formula & space group & case & theory & remark & work function [eV] \\
\hline
FeCr2Se4 (010) surface & C2/m & 3.6 Å thin film & GGA-PBEsol & - & 4.7 \\
HfPdCu & P4/mmm & (110) surface, 9.5 Å film & GGA-PBEsol & - & 4.4 \\
SrBiAs (001) surface & Cmcm & 8.7 Å thin film & GGA-PBEsol & doubtful: the cells may differ in a second way, such as a distortion that only some of them made, so their differences needn't come from the stated change & 3.5 \\
AgAl (100) surface & P4/nmm & 5.7 Å thin film & r²SCAN & - & 4.2 \\